Calculated properties

At the DFT-PBE level, Pb3S2Se3Sn2 (space group R3m) shows a wavenumber of the lowest-lying optical phonon at the Brillouin zone centre (negative if imaginary) of 24.03 cm⁻¹.
At the MACE-MPA-0 (machine-learned potential) level, SnGe2SiO8 (space group Pmmm) shows a wavenumber of the lowest-lying optical phonon at the Brillouin zone centre (negative if imaginary) of 111.6 cm⁻¹.
According to PET-OMat-S (machine-learned potential), AgCuAs2Te2 (space group Pmn21) has a wavenumber of the lowest-lying optical phonon at the Brillouin zone centre (negative if imaginary) of 19.64 cm⁻¹.
According to PBE+D3, B2NP (space group P-4m2) (-2.4% biaxial (001) strain at constant perpendicular cell length) has a wavenumber of the lowest-lying optical phonon at the Brillouin zone centre (negative if imaginary) of 417.3 cm⁻¹.
At the optB86b-vdW level, GeS (space group R3m) (biaxial ε∥ = -4.5%, (0001) plane) shows a wavenumber of the lowest-lying optical phonon at the Brillouin zone centre (negative if imaginary) of 183.8 cm⁻¹.
At the DFT-PBEsol level, GeO4Si (space group Cmmm) (+1.6% uniaxial deformation along [100]) shows a wavenumber of the lowest-lying optical phonon at the Brillouin zone centre (negative if imaginary) of 186.3 cm⁻¹ and a mean electronic dielectric constant ε∞ of 3.901.
At the PBE+D3(BJ) level, N2SiZn (space group P-6m2) shows a wavenumber of the lowest-lying optical phonon at the Brillouin zone centre (negative if imaginary) of -221.8 cm⁻¹.
At the MACE-MPA-0 (machine-learned potential) level, O6Pb2SnTi (space group R3m) shows a wavenumber of the lowest-lying optical phonon at the Brillouin zone centre (negative if imaginary) of -99.07 cm⁻¹.
At the DFT-PBEsol level, YScInN3 (space group P3m1) shows a wavenumber of the lowest-lying optical phonon at the Brillouin zone centre (negative if imaginary) of 104.7 cm⁻¹, a mean electronic dielectric constant ε∞ of 9.397 and a mean long-wavelength refractive index of 3.065.
At the DFT-r2SCAN level, CdZn7S8 (space group P3m1) (+5.4% shear strain between [0001] and [1-100]) shows a wavenumber of the lowest-lying optical phonon at the Brillouin zone centre (negative if imaginary) of 28.21 cm⁻¹, a mean electronic dielectric constant ε∞ of 5.473 and a mean long-wavelength refractive index of 2.339.
According to PBE+D3(BJ), I7SeTa3 (space group P6_3mc) (pressure: 4 GPa) has a wavenumber of the lowest-lying optical phonon at the Brillouin zone centre (negative if imaginary) of 28.85 cm⁻¹.
According to MACE-MPA-0 (machine-learned potential), Cr3Si4Ta (space group R3) has a wavenumber of the lowest-lying optical phonon at the Brillouin zone centre (negative if imaginary) of 108.0 cm⁻¹.
At the DFT-PBE level, CO2 (space group R32) shows a wavenumber of the lowest-lying optical phonon at the Brillouin zone centre (negative if imaginary) of -229.2 cm⁻¹.
At the SevenNet-0 (machine-learned potential) level, CrNiO4Pd2 (space group P2/m) shows a wavenumber of the lowest-lying optical phonon at the Brillouin zone centre (negative if imaginary) of 16.87 cm⁻¹.
At the PET-OMat-S (machine-learned potential) level, Ni3PSn2Cl (space group R3m) shows a wavenumber of the lowest-lying optical phonon at the Brillouin zone centre (negative if imaginary) of 83.93 cm⁻¹.
At the MACE-MPA-0 (machine-learned potential) level, CuGaC2O6 (space group R-3) shows a wavenumber of the lowest-lying optical phonon at the Brillouin zone centre (negative if imaginary) of 84.77 cm⁻¹.
According to PET-MAD-S 1.6 (machine-learned potential), HfZr (space group P-6m2) (+3% biaxial strain in the (0001) plane) has a wavenumber of the lowest-lying optical phonon at the Brillouin zone centre (negative if imaginary) of 94.60 cm⁻¹.
According to DFT-PBEsol, CdHf2O6Sr (space group Fm-3m) has a wavenumber of the lowest-lying optical phonon at the Brillouin zone centre (negative if imaginary) of -275.3 cm⁻¹.
According to PET-OMAD-S (machine-learned potential), Hf5N8Nb3 (space group P2/m) has a wavenumber of the lowest-lying optical phonon at the Brillouin zone centre (negative if imaginary) of -81.45 cm⁻¹.
At the DFT-PBE level, NiFe2 (space group Fm-3m) shows a wavenumber of the lowest-lying optical phonon at the Brillouin zone centre (negative if imaginary) of 187.7 cm⁻¹.
According to DFT-PBE, CsCu2Br3 (space group Cmcm) has a wavenumber of the lowest-lying optical phonon at the Brillouin zone centre (negative if imaginary) of -44.85 cm⁻¹.
According to CHGNet 0.3.0 (machine-learned potential), CuFPSn (space group P4/mmm) has a wavenumber of the lowest-lying optical phonon at the Brillouin zone centre (negative if imaginary) of -266.6 cm⁻¹.
At the DFT-PBE level, BiIn (space group P4/nmm) ([001] axis strained by +2.4%, remaining dimensions unchanged) shows a wavenumber of the lowest-lying optical phonon at the Brillouin zone centre (negative if imaginary) of 39.59 cm⁻¹.
At the PET-OMat-S (machine-learned potential) level, B2 AuMg (space group Pm-3m) ([001] axis strained by +3.6%, remaining dimensions unchanged) shows a wavenumber of the lowest-lying optical phonon at the Brillouin zone centre (negative if imaginary) of 170.5 cm⁻¹.